First-principles data

Formula & Case & Functional & Remark & Stable charge with the Fermi level at the VBM of 4H-SiC [e] & Stable charge with the Fermi level at the CBM of 4H-SiC [e] \\
\hline
interstitial C near the interface of SiO2 on the polar faces of 4H-SiC (model 3) & 3.6 Å into the 4H-SiC from interface 2, the C face, (000-1), of 4H-SiC against SiO2, bonded to 1 C + 3 Si at charge +2, bonded to 1 C + 3 Si at charge -2 & TASK & one site in one model; shallow levels aren't counted; includes a wider rearrangement of the stack; its depth differs with its charge & 2 & -2 \\